Calculated properties

| Crystal | Case | Method | Remark | DOS at the Fermi level in cation layer 13 [per eV per cation] | DOS at the Fermi level in cation layer 14 [per eV per cation] | DOS at the Fermi level in cation layer 15 [per eV per cation] | DOS at the Fermi level in cation layer 16 [per eV per cation] | DOS at the Fermi level in cation layer 17 [per eV per cation] |
|---|---|---|---|---|---|---|---|---|
| tetragonal (P4mm) PbZr0.5Ti0.5O3(001) sandwiched between SrO-terminated SrNbO3(001) electrodes under short-circuit conditions | 17 cation planes thick, ending in (Zr,Ti)O2, ordered alloy, cubic perovskite SrNbO3 strained to fit the film, abrupt single-domain model, planes counted from the interface that the polarization points away from | r2SCAN+rVV10 | not checked against measurements | 0.52 | 0.11 | 0.82 | 0.25 | 1.1 |